Simulation summary

crystal, system, theory, remark, result
half-monolayer (2×1) phase of O in triply coordinated sites on Mo(110), "surface Mo atom (bonded to O and 10 Mo, and to 2 O and Ru of the adsorbate; 1.0 Å below the adsorbate-free surface's top heavy atom) beside reacted RuO4 (split into O3Ru (on Mo) and O (on Mo)), surface coverage 0.89 nm⁻²", RPBE ΔSCF on r2SCAN+rVV10 geometries, "its lab check passed, but had no case like this; other products may be lower", Mo 3d5/2 core-level binding energy relative to EF (calibrated against one experimental peak) 228.37 eV; Mo 3d5/2 chemical shift referenced to the substrate's own Mo 3d5/2 line 0.47 eV
"amorphous Si3N4 with 4.3 NH2 and 4.3 NH per nm², carrying the product of Mo(PhEt)2 → Mo(PhEt)* + PhEt", "H2 adsorbed, 1.16 nm² surface unit cell, gas-phase pressure of 10 Pa", transition-state theory on r2SCAN+rVV10, not checked against measurements; one patch of a glass that a learned potential made; the precursor's own reaction is doubtful; the slab has a lower form, "log10 θeq of the intact molecule at 250 °C, neglecting reactions -7.8"
amorphous In-Ga-Zn oxide (In:Ga:Zn = 3:1:1), "O atom (neighbours Ga at 1.86 Å (which has 5 O), Ga at 1.90 Å (4 O), In at 2.05 Å (5 O); 2.48 Å from the defect) at an O vacancy holding one H (charge +1; as H on metal; the missing O was bonded to 3 In and 1 Ga; nearest metals Ga at 1.7 Å, In at 2.3 Å, In at 2.6 Å, In at 2.7 Å and In at 3.3 Å)", LAK ΔSCF on r2SCAN geometries, "not checked against measurements; a learned potential made the glass; without the cell's charged background, about 0.2 eV higher per unit of positive charge", "O 1s chemical shift in binding energy, referenced to the average of all O sites in the defect-free film -0.04 eV"
a-HfO2 (6.7 OH/nm²), "reaction O-H* + Hf(NMe2)4 → O-Hf(NMe2)3* + HNMe2 (Hf(NMe2)4 = tetrakis(dimethylamido)hafnium) at a full inhibitor layer of 3-hexyne (bound by hexyne + H* → C6H11*; 2.5 per nm²), cell footprint 1.19 nm²", optB88-vdW//r2SCAN+rVV10, "not checked against measurements; a surface atom is drawn up, over an unknown barrier; one patch of a glass that a learned potential made", "ΔE_rxn (separated reactants → adsorbed products) -0.49 eV; reaction energy including product desorption, relative to the separated reactants 0.05 eV"
tetragonal (P42/nmc) HfO2 with Al on 6.25% of the cation sites and compensating vacancies on 1.56% of the O sites, "clamped to the polar phase's (111) plane at 0% biaxial strain, in its own lowest orientation, one quasi-random Hf30Al2O63 cell", DFT-r2SCAN, "the same calculation in r2SCAN+rVV10 missed its lab check; the tetragonal cell is distorted, and is tetragonal only on average", energy above the polar Pca2_1 film 20.6 meV per formula unit
amorphous SiO2 with 4.1 OH per nm², "bis(ethylcyclopentadienyl)ruthenium adsorbed on a full inhibitor layer of butanoic acid (bound by nPrCOOH + OH* → C4H7O2* + H2O; 3.4 per nm²), 1.45 nm² cell", transition-state theory on HSE06-D3(BJ)//r2SCAN+rVV10, not checked against measurements; one patch of a glass that a learned potential made; the slab has a lower form; with estimated vibrations, activation energy for molecular desorption from the Arrhenius equation at 250 °C 0.79 eV; base-10 logarithm of the rate constant for desorption of the intact molecule in s⁻¹ at 150 °C 8.9; base-10 logarithm of the rate constant for desorption of the intact molecule in s⁻¹ at 250 °C 10.7; base-10 logarithm of the rate constant for desorption of the intact molecule in s⁻¹ at 350 °C 11.9
gas-phase dissociation TiCl3(StBu) → TiCl2(StBu) + Cl, -, ωB97M-V//ωB97X-D3(BJ), not checked against measurements, bond dissociation energy D_0 3.72 eV
gaseous HfF2(OH)2⁺, "doublet, cation of: difluorodihydroxohafnium", ωB97X-D3(BJ), -, ZPE 0.784 eV; harmonic wavenumber of the lowest-frequency vibration 85 cm-1; highest harmonic vibrational frequency 3798 cm-1